r2SCAN gives an In atom (bonded to 4 O at 2.03 to 2.10 Å) in amorphous In-Ga-Zn oxide (In:Ga:Zn = 5:1:6) (defect-free, quenched sample 2) (remark: such values missed their lab check, which had only other elements; a learned potential made the glass) a QCC C_Q for In-115 of -173 MHz and an asymmetry η$_Q$ of the quadrupole coupling tensor of 0.34.
HSE06 on r2SCAN+rVV10 geometries gives a free-standing (001) slab of nonpolar orthorhombic (Pbcn) Hf$_{0.5}$Zr$_{0.5}$O$_2$ with 6 cation layers (indices in the a, b, c = 5.0, 5.7, 5.2 Å setting, Hf/Zr alternating plane by plane, adsorbate-free) (remark: not checked against measurements; the k-mesh can miss a band edge) an electron affinity from the bulk CBM, averaged over both surfaces of 2.03 eV.
LDA predicts that SrTiO$_3$ (perovskite, 4 f.u. cell, 1 La in place of Sr, 1 Al in place of Ti) (coherent epitaxial (110) film on SrRuO$_3$, most stable of the arrangements tested, P1 structure) (remark: not checked against measurements; for one orientation of the dopants) has a ΔE$_{strain}$ relative to the unstrained structure of 11.3 meV per formula unit, a mean of the two in-plane principal stresses (tension taken as positive) of 3.1 GPa and an in-plane biaxial strain (tensile positive) of 1.01 %.
HSE06-D3(BJ)//r2SCAN+rVV10 predicts that the reaction Zr* + 4 F* + 4 CF3COOH(g) → Zr vacancy + Zr(CF3COO)4(g) + 4 HF(g) at a top Zr atom (originally bonded to 6 F) on β-ZrF$_4$ (100) facet (1.54 nm² supercell) (remark: r2SCAN+rVV10 missed its lab check on which materials etch) has a ΔE$_{overall}$ per atom removed of 3.99 eV.
ωB97M-V/SMD//B3LYP-D4 gives the second transition state in the aqueous cleavage of the Si-Si bond of Si(GeH3)(SiH3)(OH)-SiH3 (a cluster model of SiGe) by F⁻ (3 further explicit waters, etchant at 1 mol/L, associative path; at this point: Si-Si breaks) a Wiberg bond order between the central Si and the leaving Si of 0.12, an intrinsic atomic orbital (IAO) charge on the Si center of 1.10 e and a charge of the departing Si atom in the intrinsic atomic orbital basis of -0.28 e.
DD-RSH-CAM predicts that a C interstitial defect (C$_\text{i}$) in cubic Y$_2$O$_3$ has a minimum C–O interatomic distance in charge state +4 of 1.25 Å, a minimum C–O interatomic distance in charge state +2 of 1.29 Å, a minimum C–O interatomic distance in charge state +1 of 1.41 Å, a minimum C–O interatomic distance in charge state 0 of 1.29 Å, a minimum C–O interatomic distance in charge state -1 of 1.36 Å and a minimum C–O interatomic distance in charge state -2 of 1.48 Å.
CCSD(T)//ωB97X-D3(BJ) gives the gas-phase DEA reaction GeI$_2$ + e⁻ → GeI + I⁻ (remark: not checked against measurements) a thermodynamic energy threshold E$_{thr}$ at 0 K of -0.35 eV.
r2SCAN+rVV10 gives CF on am-HfO$_2$ with a surface OH concentration of 6.7×10¹⁴ cm⁻² (molecular adsorbate, areal density 0.84 nm⁻²) (remark: one small patch, and a learned potential made the glass; at best metastable, as a reacted form is lower in r2SCAN+rVV10; a bond of the surface opens) a q$_{ads}$ (Bader, net) of -0.03 e, a change in vacuum level on adsorption of 0.29 eV and an absolute value of the Hirshfeld magnetic moment on the adsorbate of 0.54 Bohr magnetons.
PBE0-D3(BJ)//ωB97X-D3(BJ) predicts that electron-impact cracking of Co(SiCl$_3$)(CO)$_2$ gas to Co(CO)$_2$⁺ + SiCl$_3$ + 2e⁻ (remark: not checked against measurements; a ground state's spin is unsure) has a thermodynamic energy threshold E$_{thr}$ at 0 K of 9.02 eV.
ωB97M-V//ωB97X-D3(BJ) gives gaseous RuO(OH)⁻ (anion of: hydroxooxoruthenium) (remark: a ground state's spin is unsure) a GS spin multiplicity of 1.
PBEsol ΔSCF on r2SCAN+rVV10 geometries predicts that a C atom (in C6H18N3Sn; bonded to 3 H and N; one of 6 alike) of the adsorbed product of the step Si-H* + Sn(NMe2)4 → Si-Sn(NMe2)3* + HNMe2 on Si(100)-(2×1) with the dangling bond of every dimer atom saturated by one H (adsorption density 0.85 nm⁻²) (remark: not checked against measurements; the product may have lower forms) has a C 1s BE shift vs. C bonded to 3 H and N in Sn(NMe2)4(g) of -1.11 eV.
r2SCAN ΔSCF on HSE06 geometries gives an O atom (bonded to 2 Si at 1.61 to 1.64 Å with an angle of 140°; 3.5 Å from the defect's centre; 0.8 Å into the amorphous SiO2 from the Si/SiO2 interface at the channel's lower face) at a Si dangling bond (backed by three Si) (charge 0; spin moment 1 μB; 0.7 Å into the Si from the Si/SiO2 interface at the channel's lower face) in a stack of film of HfO$_2$ on SiO$_2$-covered Si(001) (remark: atoms' shifts narrowly missed their lab check; one small model of the interface; the mean of any spin-split line) an E$_B$(O 1s, with defect) − E$_B$(O 1s, same atom without defect) of -0.05 eV.
harmonic transition-state theory on r2SCAN+rVV10//rev-vdW-DF2 predicts that the surface reaction C$_2$H$_5$_ads → CH$_3$_ads + CH$_2$_ads on Al$_3$Ta(110), Al termination (remark: the same calculation in rev-vdW-DF2 missed its lab check on barriers) has a log10 k$_{fwd}$ (s⁻¹) at 200 °C of -8.3, a log10 k$_{fwd}$ (s⁻¹) at 300 °C of -4.6, a log10 k$_{fwd}$ (s⁻¹) at 400 °C of -1.9 and a log10 of the reverse reaction rate per site in s⁻¹ at unit coverages and 300 °C of -3.9.
PBEsol gives a substitutional F impurity (FC) in C [Fd$\bar{3}$m, #227] (+2 charge state with 1 unpaired e⁻) (remark: from a small supercell, whose images affect the defect strongly; rough, as a distortion around the defect is nearly unstable; rough, as it relaxed to another structure than r2SCAN's; that move may be an artifact of one k-point) an on-site spring constant k$_{min}$ of fluorine in the most compliant direction of 3.7 eV/Å², an on-site IFC of F (intermediate axis) of 4.1 eV/Å² and a largest eigenvalue of the on-site force-constant matrix of F of 7.0 eV/Å².
r2SCAN+rVV10 gives SiMe3Cl adsorbed on amorphous SiO2 with 4.1 Si-CH3 per nm² (coverage 0.69 per nm², intact) (remark: one small patch, and a learned potential made the glass) a surface deformation energy of 0.01 eV, a deformation energy of the adsorbate of 0.02 eV, an interaction energy of adsorbate and substrate frozen in their adsorbed geometries of -0.47 eV and an E$_c$^nl contribution to E$_{ads}$ of -0.33 eV.
r2SCAN+rVV10 predicts that a single W adatom on Cu(111) with Zn in a quarter of its top layer (remark: the added element's arrangement is assumed) has an adatom–Cu bond length (shortest) at the lowest-barrier diffusion transition state of 2.40 Å, a h$_{TS}$ of the easiest hop (zero at the clean surface's outermost atom) of 1.83 Å, a Bader charge at the saddle point of the lowest-barrier hop of 0.23 e and a magnitude of the adatom's Hirshfeld spin moment at the transition state of the lowest-barrier hop of 3.67 Bohr magnetons.
r2SCAN+rVV10 gives CaTiO$_3$ (perovskite) (P$\bar{1}$ film in (110) orientation, strained 0% along both in-plane directions) (remark: not checked against measurements) a calculated energy band gap of 2.80 eV.
PBEsol predicts that polar orthorhombic (Pca21) HfO2 with Cr on 6.25% of the cation sites and compensating vacancies on 1.56% of the O sites (stress-free, one quasi-random Hf30Cr2O63 cell, single domain, axis 1 the long one and 3 along the polarization as counted from fluorite) (remark: not checked against measurements) has an elastic constant C$_{11}$ of 357 GPa, an elastic constant C$_{22}$ of 382 GPa, an elastic constant C$_{33}$ of 366 GPa, an elastic constant C$_{23}$ of 127 GPa, an elastic constant C$_{13}$ of 110 GPa and an elastic constant C$_{12}$ of 144 GPa.
transition-state theory on rev-vdW-DF2//r2SCAN+rVV10 gives the reaction AlMe3 → AlMe2* + Me* (AlMe3 = trimethylaluminium) on bare (110) face of tungsten (lateral cell area 1.13 nm², under 10 Pa of gas) (remark: this method missed its lab check on sticking probabilities; an upper limit; no saddle was found; other bonds change too) a lg(r$_{net}$ / s⁻¹) per site, competing pathways excluded, T = 150 °C of 4.5, a lg(r$_{net}$ / s⁻¹) per site, competing pathways excluded, T = 250 °C of 4.4, a lg(r$_{net}$ / s⁻¹) per site, competing pathways excluded, T = 350 °C of 4.4 and a lg(r$_{net}$ / s⁻¹) per site, competing pathways excluded, T = 450 °C of 4.1.
PBE0-D3(BJ) predicts that gaseous Rh(hfac)(CO)2 (hfac: hexafluoroacetylacetonato) has a permanent dipole moment of 0.53 D, an E$_{HOMO}$ of -7.58 eV, a calculated HOMO/LUMO gap, ΔE$_H$-L of 4.64 eV, a ZPE of 224.3 kJ mol⁻¹, an absolute entropy at 298 K (standard state) of 555 J/(mol K) and a strongest IR band position (harmonic) of 2137 cm⁻¹.
r2SCAN ΔSCF on r2SCAN+rVV10 geometries predicts that a C atom (in C2H5Zn; bonded to 2 H, C and Zn) of the adsorbed product of the step ZnEt2 → ZnEt* + Et* on bare Mo(110) (coverage 0.89 per nm²) (remark: not checked against measurements; the product may have lower forms) has an initial-state part of the C 1s shift (relative to C bonded to 2 H, C and Zn in gaseous ZnEt2, after adding the adsorbate-free surface's work function) of 0.55 eV.
TASK on r2SCAN geometries predicts that InGaZnO$_4$:W (R3m, 25% substitution on the Ga site, [W] = 3.1×10²¹ cm⁻³) (Ga and Zn on separate crystal planes, periodically arranged neutral dopants, cell fixed to the undoped r2SCAN one, site point group m, spin-orbit interaction omitted) (remark: not checked against measurements; another form is close in energy, and other methods may prefer it; dopant states pin the Fermi level, so the carrier count is an estimate) has a ratio of doped to pristine conduction band velocity where E$_F$ would lie with one electron per dopant, corrected for the array's zone folding of 0.97, a Bloch character of the unfolded conduction band at the filling level for one electron per dopant atom of 86 %, a projection of the conduction band onto W atoms at the Fermi energy for one electron per dopant atom of 6.2 % and a contribution of the replaced host atom to the conduction band before doping, at the Fermi level for one electron per dopant of 4.8 %.
r2SCAN+rVV10 predicts that one H2 molecule in amorphous ZrO2 (at one cell's lowest site, centred 2.15 Å from the nearest atom of the undisturbed glass, closest contact H to O 1.98 Å, at rest) (remark: a learned potential made the glass; for the intact gas, which may also react with the glass) has an overall charge on the molecule by Bader partitioning of -0.03 e, a length of the intramolecular bond (r$_{intra}$) of 0.752 Å, a greatest distance moved by any atom of the glass of 0.17 Å and a strain energy E$_{strain}$ of the host glass of 0.10 eV.
ωB97M-V without VV10//ωB97X-D3(BJ) predicts that gaseous PCl2(NCO) (name: dichloro(isocyanato)phosphine) (remark: not checked against measurements) has a rotationally averaged electronic polarisability in the static limit of 11.5 Å³.
HSE06 gives an N vacancy near the interface of pseudomorphic Al$_{0.25}$Ga$_{0.75}$N on GaN(0001) (4.2-Å depth in GaN relative to interface 1, (0001) (Ga-polar) GaN face adjoining Al$_{0.25}$Ga$_{0.75}$N, bonded to 4 Ga atoms) (remark: one site in one model) an integrated spin density in charge state +3 of 0.00 Bohr magnetons and a d(Ga–Ga), shortest across the vacancy in the +3 charge state of 3.88 Å.
PBEsol gives polar o-HfO$_2$ co-doped on the cation sublattice with Sc (3.12%) and Ta (3.12%) (zero stress, one Hf$_{30}$ScTaO$_{64}$ SQS supercell, coherent switching path through the t-phase) (remark: the same calculation in r2SCAN+rVV10 missed its lab check; real films switch at far lower fields) an intrinsic E$_c$ from the steepest slope of the path (forward) of 17.6 MV/cm and an intrinsic switching field from the maximum slope of the energy path, backward of 19.4 MV/cm.
optB88-vdW//rev-vdW-DF2 gives a (110) slab of ZrSi$_2$ [Cmcm, #63] (outer planes as cut: Zr/Si/Si/Si at depths of 0.0/0.5/1.2/1.6 Å, axes: 3.7 × 14.8 × 3.7 Å) (remark: not checked against measurements) a specific surface energy of 1.89 J/m2.
r2SCAN+rVV10 predicts that one W atom on free-standing monolayer 1H-MoTe2 with two Te vacancies, one in each face and as close as they can be (where it lands) has an electrons lost by W according to Bader charge analysis of 0.12 e, an atomic moment of tungsten by Hirshfeld analysis of 0.03 Bohr magnetons, a total spin magnetic moment of 0 Bohr magnetons, a minimum W–Mo distance of 2.39 Å and a minimum W–Te distance of 3.10 Å.
rev-vdW-DF2 gives SiN(CH$_3$)$_2$(ads) on NbSi$_2$(10$\bar{1}$2) with Si termination a shortest Si(adsorbate)–Si(surface) bond length of 2.52 Å, a shortest Si–Nb bond length between adsorbate and surface of 2.60 Å, a C–N bond length in the adsorbate of 1.46 Å and a N–Si bond length in the adsorbate of 1.71 Å.
DD-r2SCAN gives B substituting for Si (BSi) in 4H-SiC [P6$_3$mc, #186] (hexagonal Si site, spin moment 1 μB in charge state 0 and 0 μB in charge state -1) (remark: from an extrapolated curve; such values missed their lab check) a ΔE$_{rel}$ at q = 0, initial geometry q = -1 of 0.72 eV and a Huang–Rhys factor S for relaxation in charge state 0 from the geometry of charge state -1 of 15.
transition-state theory on r2SCAN+rVV10 predicts that bis(ethylcyclopentadienyl)ruthenium adsorbed on a full inhibitor layer of 1,2,4-triazole (bound by triazole → C2H2N3* + ½ H2; 5.6 per nm²), less one molecule per cell, on clean TiN(100) (lateral cell area 1.78 nm², under 10 Pa of gas) (remark: not checked against measurements; with estimated vibrations) has a log10 of the fractional coverage of physisorbed or chemisorbed intact molecules in equilibrium with the gas at 250 °C, not counting reactions of -6.3.
PBEsol ΔSCF on r2SCAN+rVV10 geometries gives a surface Co atom (bonded to 9 Co, and to Cl of the adsorbate; 0.1 Å above the adsorbate-free surface's top heavy atom; one of 3 alike) beside reacted SiMe3Cl (split into C2H6Si (on Co), CH3 (on Co) and Cl (on Co)) on bare Co(0001) (coverage 1.19 per nm²) (remark: its lab check passed, but had no case like this; other products may be lower; about the mean of a spin-split line) a cobalt 2p3/2 core-electron binding energy shift (ΔCEBE) from the same level in the substrate of -0.19 eV.